Task: estimate the DFT-r2SCAN result for V_O near the SiO₂/4H-SiC(11̄00) interface (d = 0.4 Å from interface 1 into a-SiO₂, local coordination 2 × Si) (remark: one site in one model; its rebonding leaves an atom further out short of a bond; involves a charge that breaks a bond of the interface's own; the same calculation in HSE06 missed its lab check).
Answer: E(0/-1) − EV in terms of the 4H-SiC valence band edge 2.09 eV